Relaxed structures from a DFT study of Ni on Ga's site in GaP (F-43m)

They can include metastable forms and reference structures, such as a clean host or a free molecule. Learned potentials proposed many of the starting structures, and made any amorphous part.

A periodic cell (Ga127NiP128, charge -2, net moment 1 μB), relaxed in HSE06:
256
Lattice="-10.9302 10.9302 10.9302 10.9302 -10.9302 10.9302 10.9302 10.9302 -10.9302" pbc="T T T"
Ga 8.198 10.93 -8.197
P 6.83 6.837 -6.824
P 9.565 9.564 -6.831
P 6.831 12.297 -6.831
Ga 5.459 5.47 -5.46
Ga 8.196 8.201 -5.461
P 6.83 4.099 -4.099
P 9.565 6.831 -4.098
P 15.02 6.821 -4.098
P 6.828 9.566 -4.096
Ga 5.464 2.733 -2.73
Ga 16.397 2.739 -2.736
Ga 2.723 5.474 -2.724
Ga 8.197 5.465 -2.731
Ga 13.661 5.463 -2.74
Ga 5.458 8.2 -2.728
Ga 10.937 8.199 -2.735
Ga 8.198 10.931 -2.733
Ga 5.459 13.661 -2.736
P 1.366 1.367 -1.364
P 6.831 1.366 -1.363
P 12.296 1.366 -1.365
P 17.764 1.369 -1.368
P 4.097 4.1 -1.365
P 9.564 4.098 -1.364
P 15.031 4.103 -1.367
P 6.83 6.831 -1.364
P 12.301 6.833 -1.367
P 4.09 9.565 -1.367
P 9.566 9.565 -1.367
P 6.829 12.294 -1.368
P 4.095 15.027 -1.367
Ga 5.466 -0.003 0.008
Ga 10.928 0.003 0.008
Ga 2.736 2.731 0.007
Ga 8.2 2.731 0.008
Ga 13.667 2.737 -0.002
Ga 0.001 5.477 0.002
Ga 5.466 5.461 0.007
Ga 10.935 5.469 -0.002
Ga 2.72 8.196 0.002
Ga 8.199 8.198 0
Ga 5.458 10.926 -0.002
Ga 2.715 13.648 -0.014
Ga 8.196 13.659 -0.003
Ga 5.46 16.391 -0.002
Ga 2.728 19.123 -0.002
Ga -0.001 21.858 0
P 1.365 -1.367 1.366
P 6.831 -1.366 1.374
P 12.294 -1.366 1.371
P 17.762 -1.368 1.366
P -1.365 1.367 1.367
P 4.102 1.366 1.374
P 9.563 1.366 1.374
P 15.035 1.367 1.361
P 1.367 4.1 1.368
P 6.831 4.095 1.374
P 12.299 4.102 1.364
P 4.097 6.83 1.368
P 9.564 6.832 1.366
P 1.355 9.571 1.356
P 6.83 9.562 1.367
P 4.093 12.294 1.363
P 1.361 15.024 1.362
P 6.83 15.022 1.361
P 4.096 17.758 1.364
Ga 5.461 -2.739 2.74
Ga 16.39 -2.73 2.737
Ga 2.738 -0.008 2.738
Ga 13.665 0.008 2.731
Ga 0.006 2.731 2.737
Ga 10.936 2.736 2.74
Ga 16.399 2.738 2.728
Ga -2.724 5.474 2.723
Ga 2.739 5.458 2.74
Ga 8.205 5.459 2.738
Ga 13.669 5.472 2.726
Ga 0.001 8.196 2.721
Ga 5.466 8.191 2.737
Ga 10.935 8.2 2.729
Ga 2.723 10.922 2.723
Ga 8.197 10.929 2.733
Ga -0.014 13.648 2.716
Ga 5.459 13.658 2.728
Ga 2.725 16.388 2.726
Ga -0.003 19.123 2.729
Ga 10.916 -2.719 2.751
Ga 8.199 -0.001 2.757
Ga 5.482 2.715 2.756
P 12.291 -4.094 4.104
P 4.101 -1.367 4.101
P 9.561 -1.364 4.119
P 15.025 -1.365 4.102
P 1.373 1.366 4.103
P 6.839 1.358 4.126
P 12.306 1.366 4.091
P -1.366 4.1 4.098
P 4.104 4.093 4.105
P 9.564 4.097 4.101
P 15.033 4.102 4.095
P 1.367 6.83 4.098
P 6.831 6.824 4.103
P 12.299 6.834 4.096
P -1.368 9.565 4.091
P 4.097 9.563 4.098
P 9.564 9.562 4.1
P 1.362 12.294 4.094
P 6.83 12.296 4.099
P -1.368 15.027 4.095
P 4.095 15.024 4.095
P 1.363 17.758 4.096
Ga 5.459 -5.461 5.46
Ga 10.916 -5.448 5.48
Ga 2.739 -2.739 5.462
Ga 8.149 -2.706 5.493
Ga 13.645 -2.719 5.48
Ga 5.509 -0.058 5.51
Ga 0.008 -0.003 5.467
Ga 10.903 0.048 5.493
Ga 16.389 0.003 5.467
Ga -2.73 2.733 5.465
Ga 2.756 2.715 5.483
Ga 8.255 2.688 5.51
Ga 13.658 2.738 5.46
Ga 5.482 5.441 5.483
Ga -5.461 5.47 5.46
Ga 0.006 5.461 5.466
Ga 10.936 5.458 5.462
Ga -2.729 8.2 5.458
Ga 2.736 8.191 5.466
Ga 8.2 8.19 5.467
Ga -0.002 10.926 5.458
Ga 5.464 10.927 5.465
Ga 10.926 10.931 5.469
Ga -2.736 13.661 5.459
Ga 2.727 13.658 5.46
Ga -0.003 16.391 5.461
P 6.831 -6.825 6.831
P 12.293 -6.826 6.834
P 9.559 -4.081 6.832
P 15.024 -4.095 6.834
P 1.373 -1.366 6.832
P 12.278 -1.362 6.832
P -1.364 1.366 6.832
P 4.125 1.358 6.839
P 15.023 1.367 6.831
P -4.099 4.099 6.831
P 1.373 4.095 6.832
P 6.839 4.072 6.839
P 12.306 4.107 6.832
P -6.825 6.837 6.83
P -1.365 6.831 6.83
P 4.102 6.824 6.832
P 9.563 6.824 6.832
P -4.097 9.566 6.829
P 1.366 9.562 6.83
P 6.831 9.561 6.832
P -6.832 12.297 6.832
P -1.369 12.294 6.829
P 4.098 12.296 6.831
P 1.36 15.022 6.83
P 6.885 -1.346 6.886
P 9.543 1.312 6.886
Ga 5.492 -2.705 8.15
Ni 8.144 0.053 8.145
Ga 10.903 2.705 8.15
Ga 10.928 -8.191 8.202
Ga 8.196 -5.441 8.196
Ga 10.876 -2.679 8.241
Ga 2.756 -0.001 8.199
Ga 13.638 0.001 8.196
Ga 0.008 2.731 8.201
Ga 8.199 5.441 8.199
Ga -2.732 5.465 8.198
Ga 2.738 5.459 8.206
Ga 13.665 5.467 8.19
Ga -5.462 8.201 8.197
Ga -0.001 8.198 8.2
Ga 5.466 8.19 8.201
Ga 10.928 8.19 8.195
Ga -8.198 10.93 8.199
Ga -2.733 10.931 8.199
Ga 2.732 10.929 8.198
Ga 8.197 10.929 8.198
Ga -0.004 13.659 8.197
Ga 5.509 2.688 8.256
P 9.476 -1.279 9.476
P 6.885 1.312 9.544
P 9.563 -6.823 9.563
P 6.831 -4.08 9.56
P 12.285 -4.088 9.557
P 4.119 -1.364 9.561
P 1.373 1.366 9.564
P 12.278 1.366 9.56
P -1.365 4.098 9.564
P 4.101 4.097 9.564
P 9.561 4.079 9.561
P -4.099 6.831 9.565
P 1.365 6.832 9.565
P 6.831 6.824 9.564
P 12.294 6.827 9.564
P -6.831 9.564 9.566
P -1.368 9.565 9.567
P 4.099 9.562 9.564
P 9.563 9.561 9.563
Ga 8.202 -8.191 10.928
Ga 5.479 -5.448 10.917
Ga 2.751 -2.719 10.916
Ga 8.24 -2.679 10.876
Ga 0.007 0.003 10.929
Ga 5.492 0.048 10.903
Ga 10.876 -0.043 10.876
Ga 2.739 2.736 10.937
Ga 8.149 2.705 10.903
Ga 10.916 5.447 10.916
Ga -0.003 5.469 10.936
Ga 5.461 5.458 10.937
Ga -2.736 8.199 10.938
Ga 2.728 8.2 10.936
Ga 8.195 8.19 10.929
Ga 5.469 10.931 10.927
P 6.833 -6.826 12.293
P 4.104 -4.094 12.292
P 9.557 -4.088 12.286
P 1.371 -1.366 12.295
P 6.831 -1.362 12.278
P -1.365 1.366 12.297
P 4.09 1.366 12.307
P 9.559 1.366 12.278
P 1.363 4.102 12.3
P 6.831 4.107 12.307
P -1.367 6.833 12.301
P 4.096 6.834 12.3
P 9.563 6.827 12.295
Ga 5.479 -2.719 13.646
Ga 8.196 0.001 13.639
Ga 2.731 0.008 13.665
Ga -0.003 2.737 13.668
Ga 5.459 2.738 13.659
Ga -2.741 5.463 13.661
Ga 2.725 5.472 13.67
Ga 8.189 5.467 13.666
P 6.833 -4.095 15.024
P 4.101 -1.365 15.025
P 1.36 1.367 15.036
P 6.831 1.367 15.023
P -1.368 4.103 15.032
P 4.095 4.102 15.034
P -4.099 6.821 15.021
Ga 2.737 -2.73 16.391
Ga 5.466 0.003 16.389
Ga -2.736 2.739 16.397
Ga 2.727 2.738 16.4
P 1.366 -1.368 17.762
P -1.369 1.369 17.764

A periodic cell (Ga127NiP128, net moment 3 μB), relaxed in DD-r2SCAN (10.7% exact exchange):
256
Lattice="-10.888 10.888 10.888 10.888 -10.888 10.888 10.888 10.888 -10.888" pbc="T T T"
Ga 10.888 8.165 -8.165
Ga 8.165 10.888 -8.166
P 6.804 6.804 -6.804
P 12.247 6.803 -6.804
P 9.527 9.527 -6.805
P 6.804 12.249 -6.805
Ga 5.444 5.442 -5.443
Ga 10.886 5.44 -5.442
Ga 16.33 5.443 -5.444
Ga 8.166 8.166 -5.444
Ga 13.609 8.165 -5.444
P 6.805 4.08 -4.082
P 4.083 6.804 -4.083
P 9.526 6.805 -4.082
P 14.967 6.801 -4.082
P 6.803 9.527 -4.084
P 4.082 12.249 -4.083
Ga 16.331 2.722 -2.722
Ga 2.727 5.438 -2.723
Ga 8.165 5.442 -2.722
Ga 13.603 5.438 -2.721
Ga 5.444 8.166 -2.722
Ga 10.887 8.166 -2.722
Ga 2.721 10.888 -2.722
Ga 8.165 10.888 -2.722
Ga 5.444 13.61 -2.722
Ga 2.727 16.338 -2.721
P 1.361 1.361 -1.361
P 12.245 1.36 -1.362
P 17.693 1.362 -1.36
P 4.092 4.073 -1.363
P 9.525 4.08 -1.362
P 14.97 4.082 -1.36
P 1.364 6.801 -1.361
P 6.805 6.804 -1.361
P 12.248 6.804 -1.36
P 4.082 9.527 -1.36
P 9.527 9.527 -1.36
P 1.361 12.249 -1.361
P 6.803 12.249 -1.36
P 4.083 14.972 -1.36
P 1.361 17.694 -1.36
Ga 0 0 0
Ga 16.331 0 0
Ga 2.725 2.72 -0.002
Ga 8.164 2.703 -0.019
Ga 13.607 2.721 -0.001
Ga 0.001 5.443 0.001
Ga 5.445 5.44 -0.002
Ga 10.886 5.442 -0.001
Ga 2.722 8.165 0.001
Ga 8.165 8.166 0
Ga -0.001 10.888 0.001
Ga 5.441 10.888 0.002
Ga 2.721 13.61 0.001
Ga 0 16.331 0.001
P 1.361 -1.362 1.361
P 6.805 -1.36 1.358
P 17.692 -1.361 1.362
P -1.361 1.361 1.361
P 4.092 1.359 1.351
P 9.525 1.36 1.358
P 14.97 1.362 1.361
P 1.363 4.082 1.36
P 6.807 4.073 1.351
P 12.248 4.083 1.361
P -1.361 6.806 1.362
P 4.084 6.803 1.36
P 9.527 6.804 1.361
P 1.36 9.526 1.362
P 6.804 9.527 1.362
P -1.362 12.249 1.362
P 4.079 12.249 1.365
P 1.359 14.97 1.364
P -1.362 17.689 1.365
Ga 5.444 -2.721 2.72
Ga 10.886 -2.72 2.719
Ga 16.33 -2.722 2.722
Ga 2.727 -0.001 2.716
Ga 8.165 0 2.72
Ga 13.603 0.001 2.716
Ga 0.001 2.722 2.722
Ga 5.445 2.72 2.719
Ga 10.886 2.721 2.72
Ga 16.331 2.723 2.723
Ga 2.722 5.444 2.722
Ga 8.167 5.438 2.716
Ga 13.61 5.444 2.723
Ga -2.721 5.45 2.728
Ga -0.002 8.167 2.724
Ga 5.443 8.165 2.722
Ga 10.889 8.166 2.723
Ga -2.723 10.888 2.725
Ga 2.715 10.887 2.728
Ga 8.165 10.888 2.722
Ga -0.002 13.608 2.726
Ga 5.442 13.61 2.723
Ga -2.724 16.326 2.728
Ga 2.721 16.332 2.723
P 6.804 -4.082 4.083
P 12.247 -4.082 4.081
P 4.083 -1.362 4.083
P 9.526 -1.361 4.083
P 14.967 -1.361 4.079
P 1.364 1.361 4.079
P 6.805 1.361 4.083
P 12.248 1.362 4.083
P -1.361 4.084 4.084
P 4.084 4.082 4.081
P 9.527 4.082 4.083
P 14.972 4.085 4.084
P -4.081 6.815 4.093
P 1.36 6.805 4.083
P 6.805 6.801 4.079
P 12.251 6.806 4.084
P -1.363 9.528 4.086
P 4.082 9.526 4.084
P 9.527 9.527 4.083
P -4.083 12.248 4.086
P 1.35 12.247 4.093
P 6.804 12.249 4.083
P -1.364 14.961 4.093
P 4.08 14.97 4.084
Ga 10.888 -5.443 5.443
Ga 8.166 -2.722 5.444
Ga 13.609 -2.722 5.443
Ga 0.002 0 5.442
Ga 5.444 0 5.444
Ga 10.887 0 5.444
Ga 16.329 0 5.442
Ga -2.723 2.722 5.444
Ga 2.722 2.722 5.443
Ga 8.165 2.722 5.444
Ga 13.61 2.723 5.444
Ga -5.443 5.448 5.446
Ga -0.002 5.446 5.445
Ga 5.443 5.443 5.443
Ga 10.889 5.445 5.444
Ga 2.719 8.167 5.445
Ga 8.165 8.164 5.442
Ga 5.443 10.888 5.444
Ga 2.718 13.608 5.446
Ga -2.724 8.185 5.463
Ga -5.426 10.886 5.463
Ga -0.02 10.89 5.463
Ga -2.721 13.591 5.463
P 6.804 -6.805 6.805
P 12.249 -6.806 6.805
P 9.527 -4.083 6.805
P 1.361 -1.361 6.805
P 6.803 -1.362 6.805
P 12.249 -1.361 6.805
P -1.361 1.361 6.804
P 4.082 1.361 6.805
P 9.527 1.362 6.805
P -4.083 4.084 6.806
P 1.36 4.084 6.805
P 6.804 4.083 6.805
P 12.252 4.087 6.806
P -6.796 6.815 6.807
P -1.363 6.808 6.806
P 4.082 6.806 6.805
P 9.526 6.805 6.805
P 1.357 9.528 6.806
P 6.805 9.526 6.804
P -6.803 12.248 6.806
P 4.082 12.249 6.806
P 1.35 14.961 6.807
P -4.033 9.577 6.856
P -1.412 12.199 6.856
Ga 10.888 -8.166 8.166
Ga 8.165 -5.444 8.166
Ga 5.441 -2.724 8.166
Ga 10.89 -2.724 8.166
Ga 2.721 0 8.166
Ga 8.165 0 8.166
Ga -0.001 2.722 8.166
Ga 5.441 2.724 8.166
Ga 10.89 2.724 8.166
Ga -2.723 5.446 8.166
Ga 8.165 5.444 8.166
Ga 2.715 5.45 8.165
Ga -5.426 8.185 8.164
Ga -0.02 8.185 8.168
Ga 5.443 8.166 8.166
Ga 10.888 8.166 8.166
Ga -8.164 10.888 8.166
Ni -2.723 10.888 8.166
Ga 2.719 10.888 8.166
Ga 8.165 10.888 8.166
Ga -5.426 13.591 8.168
Ga -0.02 13.591 8.164
P 9.527 -6.805 9.528
P 6.804 -4.083 9.527
P 4.082 -1.361 9.527
P 9.527 -1.362 9.527
P 1.361 1.361 9.528
P 6.803 1.362 9.527
P -1.362 4.084 9.527
P 4.079 4.087 9.527
P 9.527 4.083 9.527
P -4.083 6.808 9.526
P 1.35 6.815 9.525
P 6.804 6.805 9.528
P -6.803 9.528 9.526
P 4.082 9.527 9.527
P 9.526 9.526 9.528
P -1.412 9.577 9.477
P -4.033 12.199 9.477
Ga 8.165 -8.164 10.89
Ga 5.443 -5.443 10.889
Ga 2.722 -2.722 10.889
Ga 8.165 -2.722 10.889
Ga 0.002 0 10.89
Ga 5.444 0 10.889
Ga -2.722 2.722 10.888
Ga 2.721 2.723 10.889
Ga 8.166 2.722 10.889
Ga -5.444 5.446 10.887
Ga -0.002 5.448 10.886
Ga 5.442 5.445 10.889
Ga -8.164 8.167 10.887
Ga -2.721 8.185 10.869
Ga 2.718 8.168 10.886
Ga 8.165 8.164 10.89
Ga -5.426 10.89 10.869
Ga -0.02 10.886 10.869
P 6.805 -1.361 12.25
P -1.361 1.361 12.249
P 4.083 1.362 12.25
P -4.084 4.084 12.249
P 1.359 4.085 12.248
P 6.804 4.082 12.25
P -6.805 6.805 12.249
P -1.364 6.815 12.239
P 4.08 6.806 12.248
P 1.35 9.529 12.239
P 6.805 -6.801 12.253
P 4.084 -4.082 12.251
P 1.364 -1.361 12.253
Ga 5.445 -2.72 13.614
Ga 2.727 0.001 13.616
Ga 0 2.723 13.61
Ga 5.444 2.721 13.612
Ga 2.721 5.444 13.61
Ga -2.724 5.45 13.604
P 4.092 -1.359 14.981
P 1.361 1.362 14.972
P -1.362 4.087 14.967
P 4.083 4.083 14.971
Ga 2.725 -2.72 16.334
Ga 0 0 16.332
Ga -2.723 2.724 16.33
Ga 2.724 2.721 16.333
P 1.361 -1.361 17.694
P -1.362 1.362 17.692

A periodic cell (Ga127NiP128, charge -1, net moment 2 μB), relaxed in DD-r2SCAN (10.7% exact exchange):
256
Lattice="-10.888 10.888 10.888 10.888 -10.888 10.888 10.888 10.888 -10.888" pbc="T T T"
Ga 10.888 8.169 -8.168
Ga 8.164 10.888 -8.166
P 6.803 6.802 -6.804
P 12.251 6.81 -6.808
P 9.525 9.527 -6.804
Ga 8.165 8.162 -5.443
P 12.265 4.099 -4.087
P 4.085 6.801 -4.083
P 9.526 6.802 -4.083
P 6.803 9.525 -4.083
P 4.081 17.692 -4.079
Ga 16.327 2.721 -2.722
Ga 2.73 5.434 -2.718
Ga 8.167 5.43 -2.723
Ga 13.617 5.451 -2.725
Ga 5.444 8.161 -2.72
Ga 10.887 8.162 -2.722
Ga 2.721 10.887 -2.722
Ga 8.166 10.887 -2.723
Ga 5.444 13.612 -2.724
P 1.364 1.361 -1.361
P 17.691 1.361 -1.36
P 4.095 4.07 -1.365
P 9.524 4.067 -1.366
P 14.968 4.082 -1.359
P 1.364 6.8 -1.361
P 6.806 6.8 -1.362
P 12.247 6.802 -1.359
P 4.082 9.525 -1.361
P 9.527 9.525 -1.36
P 1.36 12.247 -1.36
P 6.807 12.25 -1.363
P 4.082 14.971 -1.362
Ga 0.002 0.003 -0.001
Ga 5.457 0.013 -0.014
Ga 16.326 -0.001 -0.001
Ga 2.728 2.722 0.002
Ga 8.138 2.678 -0.038
Ga 13.597 2.713 -0.008
Ga -0.001 5.446 0.004
Ga 5.444 5.435 0
Ga 10.878 5.431 -0.008
Ga 16.329 5.442 0.002
Ga 2.72 8.164 0.003
Ga 8.164 8.161 -0.001
Ga 13.608 8.163 0.002
Ga -0.001 10.888 0.004
Ga 5.448 10.887 -0.004
Ga 2.723 13.611 -0.003
P 6.809 4.07 1.349
P 1.36 -1.36 1.361
P 17.69 -1.361 1.361
P -1.362 1.362 1.362
P 4.081 1.357 1.362
P 9.522 1.357 1.351
P 14.966 1.361 1.359
P 1.361 4.083 1.362
P 12.245 4.08 1.359
P -1.361 6.807 1.366
P 4.083 6.802 1.361
P 9.527 6.801 1.359
P 1.359 9.525 1.364
P 6.804 9.525 1.361
P -1.362 12.249 1.364
P 4.089 12.249 1.354
P 1.363 14.974 1.356
Ga 5.447 -2.719 2.719
Ga 16.33 -2.725 2.724
Ga 2.722 0.003 2.722
Ga 8.163 -0.003 2.711
Ga 13.599 -0.004 2.713
Ga -0.002 2.725 2.724
Ga 5.442 2.722 2.716
Ga 10.879 2.713 2.711
Ga 16.327 2.722 2.721
Ga 2.718 5.447 2.726
Ga 8.162 5.434 2.713
Ga 13.606 5.441 2.719
Ga -2.726 5.453 2.732
Ga -0.01 8.174 2.735
Ga 5.441 8.164 2.724
Ga 10.887 8.162 2.721
Ga -2.721 10.889 2.736
Ga 2.729 10.891 2.715
Ga 8.165 10.887 2.722
Ga 0.004 13.615 2.721
Ga 5.446 13.611 2.72
Ga 2.724 16.335 2.719
P 6.806 -4.083 4.083
P 12.248 -4.083 4.082
P 4.082 -1.36 4.083
P 9.526 -1.361 4.08
P 14.966 -1.361 4.08
P 1.358 1.362 4.085
P 6.804 1.361 4.08
P 12.246 1.36 4.08
P 17.691 1.361 4.083
P -1.362 4.086 4.086
P 4.082 4.083 4.082
P 9.526 4.08 4.08
P 14.97 4.084 4.083
P -4.079 6.818 4.096
P 1.357 6.807 4.087
P 6.805 6.8 4.08
P 12.249 6.805 4.083
P -1.364 9.532 4.099
P 4.08 9.525 4.084
P 9.527 9.525 4.083
P -4.078 12.247 4.099
P 6.804 12.248 4.084
P 1.377 12.253 4.067
P -1.357 14.987 4.067
P 4.087 14.974 4.08
Ga 5.446 -5.442 5.443
Ga 10.891 -5.446 5.445
Ga 2.723 -2.719 5.443
Ga 8.168 -2.721 5.442
Ga 13.611 -2.726 5.445
Ga -0.002 0 5.445
Ga 5.444 0.003 5.442
Ga 10.886 -0.002 5.441
Ga 16.329 -0.002 5.442
Ga -2.725 2.725 5.445
Ga 2.719 2.725 5.445
Ga 8.163 2.721 5.441
Ga 13.607 2.721 5.441
Ga 5.439 5.445 5.445
Ga 10.886 5.442 5.441
Ga -5.446 5.451 5.445
Ga 8.164 8.163 5.442
Ga 0.002 10.919 5.442
Ga 5.439 10.888 5.445
Ga -2.692 13.611 5.443
Ga 2.723 13.615 5.44
Ga 0.004 16.333 5.44
Ga -0.01 5.455 5.453
Ga -2.75 8.204 5.488
Ga 2.709 8.174 5.453
Ga -5.407 10.861 5.488
Ga -5.436 16.319 5.453
P 6.804 -6.806 6.807
P 12.252 -6.808 6.806
P 4.089 -4.076 6.805
P 9.527 -4.084 6.806
P 1.36 -1.361 6.807
P 6.807 -1.358 6.804
P 12.249 -1.363 6.805
P -1.362 1.362 6.806
P 4.081 1.362 6.806
P 9.526 1.36 6.804
P 14.969 1.361 6.804
P -4.084 4.086 6.806
P 1.358 4.086 6.806
P 6.803 4.083 6.805
P 12.246 4.081 6.804
P -1.366 6.815 6.81
P 4.078 6.807 6.805
P 9.526 6.804 6.804
P 1.345 9.532 6.807
P 6.803 9.526 6.805
P -6.795 12.245 6.81
P 4.079 12.249 6.805
P -1.339 12.271 6.784
P -4.078 14.955 6.808
P -4.045 9.566 6.895
Ni -2.666 10.946 8.108
Ga 0.002 13.612 8.136
Ga 10.891 -8.167 8.168
Ga 8.165 -5.444 8.168
Ga 5.448 -2.718 8.167
Ga 10.889 -2.724 8.168
Ga 2.721 0 8.168
Ga 8.166 0.001 8.167
Ga -0.002 2.725 8.168
Ga 5.441 2.724 8.168
Ga 10.886 2.721 8.166
Ga 8.164 5.444 8.166
Ga 13.61 5.444 8.163
Ga -2.725 5.456 8.169
Ga 2.711 5.453 8.17
Ga -5.431 8.18 8.154
Ga -0.045 8.204 8.193
Ga 5.438 8.167 8.168
Ga 10.89 8.167 8.164
Ga -8.155 10.885 8.169
Ga 2.708 10.889 8.165
Ga 8.164 10.889 8.165
Ga -5.407 13.566 8.194
P 9.527 -6.805 9.529
P 6.804 -4.083 9.529
P 4.082 -1.361 9.529
P 9.527 -1.362 9.529
P 1.361 1.361 9.529
P 6.803 1.361 9.529
P -1.362 4.086 9.527
P 4.078 4.086 9.527
P 9.525 4.082 9.528
P -4.088 6.806 9.532
P 1.347 6.818 9.523
P 6.802 6.805 9.527
P 12.248 6.805 9.526
P -6.804 9.522 9.532
P 4.077 9.528 9.526
P 9.527 9.53 9.525
P -1.451 9.567 9.487
P -4.045 12.159 9.488
P 1.345 12.247 9.522
Ga -0.045 10.861 10.85
Ga 8.164 -8.164 10.891
Ga 8.164 -2.721 10.893
Ga 0.001 -0.002 10.891
Ga 5.444 -0.001 10.893
Ga -2.72 2.724 10.887
Ga 2.723 2.722 10.892
Ga 8.165 2.721 10.892
Ga -5.441 5.447 10.885
Ga 5.442 5.442 10.891
Ga 10.888 5.446 10.885
Ga -0.001 5.451 10.889
Ga -8.164 8.169 10.885
Ga -2.71 8.181 10.874
Ga 2.713 8.166 10.888
Ga 8.165 8.17 10.884
P -4.082 4.083 12.249
P 1.36 4.084 12.25
P -6.805 6.806 12.249
P -1.366 6.804 12.25
P 4.08 6.805 12.249
P 9.527 6.812 12.242
P -4.088 9.522 12.248
P 1.347 9.532 12.237
P 6.805 -6.802 12.254
P 4.083 -4.083 12.252
P 1.364 -1.361 12.254
P 6.806 -1.36 12.255
P -1.361 1.361 12.25
P 4.085 1.361 12.254
P 6.803 4.082 12.252
Ga 5.444 -2.722 13.619
Ga 2.73 -0.004 13.62
Ga 0.003 2.721 13.612
Ga 5.452 2.713 13.623
Ga -2.719 5.445 13.61
Ga 2.724 5.441 13.614
Ga 8.168 5.451 13.603
Ga -0.001 8.165 13.604
P 4.095 -1.357 14.984
P 1.364 1.36 14.974
P -1.361 4.081 14.973
P 4.085 4.08 14.975
Ga 2.728 -2.723 16.333
Ga 0.003 -0.002 16.333
Ga -2.722 2.721 16.333
Ga 2.732 2.713 16.341
P 1.364 -1.361 17.693
P -1.36 1.361 17.694
